compound, space group, case, functional, "distance from Cl to its nearest atom (at the core, charge +1) [Å]", "Löwdin charge of Cl (at the core, charge +1) [e]", distance of its best site from the core's centre (charge +1) [Å], excess Voronoi volume of its best site in the clean core (charge +1) [%]
Si, Fd3̄m, "Cl interstitial at the 90° Shockley partial dislocation, Burgers vector 1/6⟨112⟩, line along ⟨110⟩, glide plane (111), core structure: glide set, with the double-period reconstruction, one defect per 15.4 Å of line", r2SCAN, 2.19, -0.04, 2.7, 3.6